Calculated properties

Calculations on the (100) surface of NiFe (P4/nmm) (3.7 Å film) with DFT (PBEsol) (remark: doubtful) yield a DOS spin polarization near EF of -71.16 %.

Calculations on a (0001)-oriented film of Sc4Pd2Ag (~15 Å thick, indexed on the ordered crystal's axes) with DFT (PBEsol) yield a vacuum work function of 2.76 eV.

With DFT (PBEsol), we obtain for the (101) surface of Y2Ti2O5S2 (I4/mmm) (7.4 Å film) a surface energy σ of 0.98 J/m2.

Calculations on Ca replacing Mg in rhombohedral Mg2NiCu3 (No. 166) (on 1 of 8 sublattice sites) with hybrid DFT (HSE06) yield an average DOS within approximately ±0.4 eV of the Fermi level of 0.280 states/eV per atom.

Calculations on orthorhombic La2Pt3As (No. 69) with hybrid DFT (HSE06) yield an average DOS within approximately ±0.4 eV of the Fermi level of 0.351 states/eV per atom.

With r2SCAN+D3(BJ), we obtain for the (100) surface of ScAlO3 perovskite (Pnma) (5.2 Å film) a surface energy σ of 2.05 J/m2.

With hybrid DFT (HSE06), we obtain for a neutral Mg monovacancy (14-fold site) in monoclinic Mg6Ag5Sn (No. 12) (24-site supercell) an average DOS within approximately ±0.4 eV of the Fermi level of 0.265 states/eV per atom.

With hybrid DFT (HSE06), we obtain for tetragonal MnFe8 (No. 139) a calculated VBM–CBM gap of 0.00 eV.

With DFT (PBEsol), we obtain for N replacing O in hexagonal Y5Ge3O (No. 193) (on 1 of 4 sublattice sites) an average DOS within approximately ±0.4 eV of the Fermi level of 0.364 states/eV per atom.

With DFT (PBEsol), we obtain for monoclinic Rb4K4Ag4AsP3 (No. 8) a formation energy per atom of -0.33 eV atom⁻¹.

Calculations on monoclinic Fe4Co6AlGa (No. 12) with DFT (r2SCAN) yield a calculated VBM–CBM gap of 0.00 eV.

With hybrid DFT (HSE06), we obtain for neutral Ru on the Nb site in tetragonal YNb2Ru3 (No. 123) (24-site supercell) an average DOS within approximately ±0.4 eV of the Fermi level of 0.576 states/eV per atom.

Calculations on a neutral N-on-C antisite in Hf4CN3 (P4/mmm) (32-atom cell) with r2SCAN+rVV10 yield an average DOS within approximately ±0.4 eV of the Fermi level of 0.258 states/eV per atom.

Calculations on Sc2InN3 (I4/mmm) with PET-OMat-S+D3(BJ) (machine-learned potential) yield a bulk elastic modulus of 189 GPa.

With hybrid DFT (HSE06), we obtain for monoclinic RhIr2Te6 (No. 12) a formation energy per atom of -0.50 eV atom⁻¹.

With N12-SX, we obtain for the (100) tetragonal ordered Mg0.2Hg0.8Se surface (No. 119) (4.3 Å thick) a calculated min. direct gap of 1.992 eV.

With r2SCAN+SOC, we obtain for the (10-11) rhombohedral BaCu4P2 surface (No. 166) (6.9 Å thick) (remark: doubtful: the cells may differ in a second way, such as a distortion that only some of them made, so their differences needn't come from the stated change) a vacuum work function of 1.43 eV.

With DFT (PBEsol), we obtain for a (10-10)-oriented film of Ti6Bi2P (thickness ≈ 12 Å, indices referred to the ordered cell, Zr substituted for the outermost Ti) (remark: doubtful: the average over energy may be far from the value at the Fermi level itself, and can even change the other way) an average DOS within approximately ±0.2 eV of the Fermi level of 0.825 states/eV per atom.

Calculations on monoclinic Pd5Te (No. 12) with DFT (PBEsol) yield a volume of 15.7 A^3/atom.

Calculations on tetragonal CoAu2Zn5 (No. 139) with PET-OMat-S (machine-learned potential) yield an arithmetic mean of the Voigt and Reuss shear moduli of 31.84 GPa, an isotropic Young's modulus in the Voigt–Reuss–Hill (VRH) scheme of 87.16 GPa, a C11 of 149.7 GPa, a C12 of 88.67 GPa, a C13 of 100.4 GPa and a C33 of 121.5 GPa.

With DFT (PBEsol), we obtain for the (11-20) surface of Co2Pd2Ni (R3m) (5.2 Å film) a nearest-neighbor distance averaged over all atoms of 2.396 Å, a slab thickness d between the centres of the outermost atoms of 4.158 Å and a shortest interatomic contact of 2.277 Å.

Calculations on the (10-10) trigonal Ru3CuAl2 surface (No. 164) (3.6 Å thick) with hybrid DFT (HSE06) yield a vacuum work function of 4.43 eV.

Calculations on monoclinic Zr3MoRu2Si3 (No. 8) with WC yield an average DOS within approximately ±0.4 eV of the Fermi level of 0.392 states/eV per atom.

With DFT (PBEsol), we obtain for the (110) tetragonal KTaN2 surface (No. 122) (4.1 Å thick) an ionization potential of 3.74 eV.